{"formula": "Hf₄NiCuP₂", "sg": "Pm", "xc": "r2SCAN meta-GGA", "bare intraband plasma frequency ħω_p [eV]": 3.40, "minimum Drude plasma frequency over polarization directions [eV]": 2.08, "lowest plasmon energy [eV]": 18.88, "opaque-surface solar absorptance α_sol [%]": 50, "daylight transmission at 10 nm thickness [%]": 34, "spectral extent of optical hyperbolicity [eV]": 0.00}
{"formula": "Li₂NiNpO₆", "sg": "P1", "xc": "r²SCAN+U", "nearest-neighbour Ni–O distance [Å]": 1.88, "nearest-neighbour Np–O distance [Å]": 1.91, "nearest-neighbour Li–O distance [Å]": 1.95}